DFT-HSE06 gives a neutral Ta vacancy defect (site 2 of 5) in monoclinic Ta11Nb intermetallic (#12) (Ta-rich limit, 36-atom supercell) (remark: doubtful: it includes the strain energy of another functional's geometry) a formation enthalpy of 3.17 eV. DFT (LDA) predicts that a neutral Ga-on-Al antisite in tetragonal In2GaAlAs4 (indium gallium aluminum arsenide) (#121) (vs. pure elements, 40 atoms/cell) (remark: doubtful: it includes the strain energy of another functional's geometry) has a formation enthalpy of 0.37 eV. DFT-r2SCAN gives a neutral Al-on-Sc antisite in ScAu2Al (Fm-3m) (32-atom cell, from the pure elements) a formation enthalpy of 2.02 eV. r²SCAN+D3(BJ) gives a neutral Te vacancy defect (site 1 of 4) in monoclinic Zr3TiTe8 (zirconium titanium telluride) (#12) (vs. pure elements, 24 atoms/cell) a formation enthalpy of 2.81 eV. SOGGA predicts that a neutral Ti vacancy defect in Ti2CdC MAX phase (vs. pure elements, 32 atoms/cell) (remark: doubtful: it includes the strain energy of another functional's geometry) has a formation enthalpy of 4.81 eV. DFT-PBEsol predicts that a neutral native Hg interstitial in cubic Fr2HgF6 (francium mercury fluoride) (#225) (vs. pure elements, 36 atoms/cell) has a formation enthalpy of -4.97 eV. PET-OMat-S+D3(BJ) (machine-learned potential) gives a neutral Cl vacancy defect (2-fold site) in triclinic KGeCl3 (potassium germanium chloride) (#2) (vs. pure elements, 30 atoms/cell) a formation enthalpy of 3.15 eV. r²SCAN+rVV10 predicts that neutral Cu at an interstitial site in monoclinic Hf4TaSe10 (hafnium tantalum selenide) (#12) (vs. pure elements, 30 atoms/cell) (remark: doubtful: the cells may differ in a second way, such as a distortion that only some of them made, so their differences needn't come from the stated change) has a formation enthalpy of 0.42 eV. DFT-HSE06 gives a neutral Nb-on-Ta antisite in Ta2NbSb (P42/mmc) (32-atom cell, from the pure elements) (remark: doubtful: it includes the strain energy of another functional's geometry) a formation enthalpy of -0.27 eV. DFT (LDA) predicts that a neutral Zn vacancy defect (next to 3 Se and 1 Te) in rhombohedral Cd3Zn2Se4Te (#160) (vs. pure elements, 40 atoms/cell) (remark: doubtful: it includes the strain energy of another functional's geometry) has a formation enthalpy of 2.39 eV. DFT (LDA) gives a neutral La-on-In antisite in cubic La6In2O (lanthanum indium oxide) (#225) (vs. pure elements, 36 atoms/cell) (remark: doubtful: it includes the strain energy of another functional's geometry) a formation enthalpy of 1.85 eV. PET-OMAD-S (machine-learned potential) predicts that a neutral Te vacancy (next to 2 Cd and 2 Hg) in CdHg4Se3Te2 (Cm) (30-atom cell, from the pure elements) has a formation enthalpy of 1.45 eV.